- the gas-phase dissociation BClBr → BBr + Cl: r2SCAN-D4//ωB97X-D3(BJ) (remark: not checked against measurements) D_0 3.97 eV
- unimolecular gas-phase decomposition of AlCl2(OH2) to AlCl2 + H2O: ωB97M-V//ωB97X-D3(BJ) (remark: not checked against measurements) D_0 0.80 eV
- gas-phase dissociation RhCp(CO)(NCMe) → RhCp(NCMe) + CO, NCMe: acetonitrile: ωB97M-V//ωB97X-D3(BJ) (remark: not checked against measurements) D_0 1.97 eV
- the gas-phase dissociation H2NO → HNO + H: ωB97M-V//ωB97X-D3(BJ) (remark: not checked against measurements) D_0 2.78 eV
- unimolecular gas-phase decomposition of ZnH(OH) to ZnH + OH: r2SCAN-D4//ωB97X-D3(BJ) (remark: not checked against measurements) D_0 4.24 eV
- gas-phase dissociation In(vinyl)2 → In(vinyl) + C2H3: CCSD(T)//ωB97X-D3(BJ) (remark: not checked against measurements) D_0 1.35 eV
- the gas-phase dissociation GeCl2(OH2) → GeCl(OH2) + Cl: r2SCAN-D4//ωB97X-D3(BJ) (remark: not checked against measurements) D_0 4.21 eV
- the gas-phase dissociation SnMeF2 → SnMeF + F: r2SCAN-D4//ωB97X-D3(BJ) (remark: not checked against measurements) D_0 3.77 eV